DFT results

formula & symmetry & case & method & remark & result \\
\hline
Co$_2$IrNi$_3$GeSi$_5$ & Pmm2, orthorhombic & - & SCAN+rVV10 & doubtful: it includes the strain energy of another functional's geometry & energy of mixing from Co3Ni3GeSi5 and Ir3Ni3GeSi5 in the Pmm2 structure 30.36 meV/atom \\
IrPTe & P2$_1$/c, monoclinic & (001) surface plane, slab thickness = 12.1 Å & PBEsol & - & surface energy 1.14 J/m2 \\